{"formula": "WB", "sg": "Cmcm", "case": "on the lattice of CrB", "xc": "DFT-LDA", "density of states within about 0.2 eV of the Fermi level [states/eV per atom]": 0.289, "mean Fermi velocity [10⁵ m/s]": 8.696}
{"formula": "ZrAg5Ga", "sg": "P4/mmm, tetragonal", "xc": "optB88-vdW", "density of states within about 0.2 eV of the Fermi level [states/eV per atom]": 0.825}
{"formula": "CaRu2Al3", "sg": "P4/mmm, tetragonal", "xc": "r2SCAN meta-GGA", "density of states within about 0.2 eV of the Fermi level [states/eV per atom]": 0.480}
{"formula": "Ti2MoNbC4", "sg": "P4mm", "xc": "r2SCAN meta-GGA", "density of states within about 0.2 eV of the Fermi level [states/eV per atom]": 0.347}
{"formula": "CuPt3", "sg": "Pmmm, orthorhombic", "xc": "r²SCAN-L", "density of states within about 0.2 eV of the Fermi level [states/eV per atom]": 1.364, "mean Fermi velocity [10⁵ m/s]": 2.658}
{"formula": "Sn2GePb5", "sg": "Cmm2, orthorhombic", "case": "+3% (001) biaxial strain", "xc": "DFT (PBEsol)", "density of states within about 0.2 eV of the Fermi level [states/eV per atom]": 0.240, "energy relative to the unstrained cell [meV/atom]": 6.793, "mean in-plane stress, positive in tension [GPa]": 0.997}
{"formula": "MgCd3", "sg": "I4/mmm, tetragonal", "case": "with the lattice vectors of MgAg3", "xc": "r²SCAN+D3(BJ)", "density of states within about 0.2 eV of the Fermi level [states/eV per atom]": 0.299, "mean Fermi velocity [10⁵ m/s]": 11.66}
{"formula": "W2C", "sg": "P-31m", "xc": "WC", "density of states within about 0.2 eV of the Fermi level [states/eV per atom]": 0.575}
{"formula": "B5N2PAs2", "sg": "R3m, rhombohedral", "xc": "rev-vdW-DF2", "density of states within about 0.2 eV of the Fermi level [states/eV per atom]": 0.036}
{"formula": "AgCuSi", "sg": "F-43m, cubic", "xc": "r²SCAN+D3(BJ)", "density of states within about 0.2 eV of the Fermi level [states/eV per atom]": 0.361, "mean Fermi velocity [10⁵ m/s]": 11.29}
{"formula": "Ba2TiTaO6", "sg": "P4/mmm, tetragonal", "case": "with the lattice vectors of Ba2ZrTaO6", "xc": "DFT (PBEsol)", "density of states within about 0.2 eV of the Fermi level [states/eV per atom]": 0.257}
{"formula": "MoTaNb2C2", "sg": "P3m1, trigonal", "xc": "r2SCAN meta-GGA", "density of states within about 0.2 eV of the Fermi level [states/eV per atom]": 0.344, "Drude plasma energy (mean over directions) [eV]": 4.084, "Drude plasma energy (in the basal plane) [eV]": 3.968, "Drude plasma energy (along c) [eV]": 4.307, "resistivity times mean free path, ρλ (mean over directions) [10⁻¹⁶ Ω m²]": 16.36, "resistivity times mean free path, ρλ (in the basal plane) [10⁻¹⁶ Ω m²]": 16.76}
{"formula": "Hf2TaC3", "sg": "I4/mmm, tetragonal", "xc": "HSE06 hybrid DFT", "density of states within about 0.2 eV of the Fermi level [states/eV per atom]": 0.166}
{"formula": "VPtSi", "sg": "P63/mmc", "xc": "vdW-DF-cx", "density of states within about 0.2 eV of the Fermi level [states/eV per atom]": 1.003, "spin polarisation near the Fermi level [%]": 34.16, "largest spin moment on one atom [μB]": 0.574}
{"formula": "SrAu2Te2", "sg": "I4/mmm, tetragonal", "xc": "WC", "density of states within about 0.2 eV of the Fermi level [states/eV per atom]": 0.177}
{"formula": "Cu3Au-type Pt3In", "xc": "r²SCAN+SOC", "density of states within about 0.2 eV of the Fermi level [states/eV per atom]": 0.694, "mean Fermi velocity [10⁵ m/s]": 3.596}
{"formula": "Hf2O", "sg": "P-3m1", "xc": "HISS", "density of states within about 0.2 eV of the Fermi level [states/eV per atom]": 0.173, "mean Fermi velocity [10⁵ m/s]": 8.189}
{"formula": "V (vanadium)", "sg": "Pm-3n, cubic", "xc": "DFT-LDA", "density of states within about 0.2 eV of the Fermi level [states/eV per atom]": 1.362, "energy relative to the bcc structure [meV/atom]": 63.06}
{"formula": "B2 CoFe", "sg": "Pm-3m", "xc": "r²SCAN+SOC", "density of states within about 0.2 eV of the Fermi level [states/eV per atom]": 0.366, "largest spin moment on one atom [μB]": 3.034, "largest orbital moment on one atom, in size [μB]": 0.060, "experiment": "ordered moment = 2.9 μB (for Fe, ordered alloy, neutron diffraction and magnetometer)"}
{"formula": "V5Mo", "sg": "P-3m1", "case": "+1.2% biaxial strain in the (0001) plane", "xc": "HISS", "remark": "doubtful: it relaxed to a cell whose proportions differ from the given one's by over 8%", "density of states within about 0.2 eV of the Fermi level [states/eV per atom]": 0.880, "energy relative to the unstrained cell [meV/atom]": 1.420, "mean in-plane stress, positive in tension [GPa]": 1.623}
{"formula": "CaMgCu", "sg": "I4mm, tetragonal", "xc": "DFT-LDA", "remark": "doubtful", "density of states within about 0.2 eV of the Fermi level [states/eV per atom]": 0.528}
{"formula": "CaMgRh2N2", "sg": "P4/mmm, tetragonal", "xc": "DFT (PBEsol)", "density of states within about 0.2 eV of the Fermi level [states/eV per atom]": 0.472, "shear modulus (Hill average) [GPa]": 51.07, "Young's modulus (Hill average) [GPa]": 135.4, "elastic constant C11 [GPa]": 178.5, "elastic constant C12 [GPa]": 31.99, "elastic constant C13 [GPa]": 74.36}
{"formula": "Al5P3BiSb", "sg": "R3m, rhombohedral", "case": "strained +1.8% in shear between [1-100] and [0001]", "xc": "DFT (PBEsol)", "density of states within about 0.2 eV of the Fermi level [states/eV per atom]": 0.093, "energy relative to the unstrained cell [meV/atom]": 0.657, "shear stress [GPa]": 0.483}
{"formula": "Zr3Au", "sg": "P4/mmm", "case": "on the lattice of Nb3Au", "xc": "r2SCAN meta-GGA", "density of states within about 0.2 eV of the Fermi level [states/eV per atom]": 1.165, "mean Fermi velocity [10⁵ m/s]": 3.430}